Simulation summary

crystal; symmetry; theory; result
Al4PAs2Sb; R3m; PET-OMat-S (machine-learned potential); "arithmetic mean of the Voigt and Reuss shear moduli 36.05 GPa; E_VRH 90.84 GPa; C11 114.3 GPa; C12 37.03 GPa; C13 33.86 GPa; C33 130.6 GPa"
SrCa2As2; P-3m1; r²SCAN; enthalpy of formation -1.41 eV per atom
Y3ZrTi2N6; C2/m; vdW-DF3-opt1; "average DOS within approximately ±0.4 eV of the Fermi level 0.315 states/eV per atom; E_mix (ref. YTiN2 and YZrN2, both R-3m) 14.75 meV atom⁻¹"
Be2Zn2TeSe3; Pm; PBEsol; static relative permittivity 9.4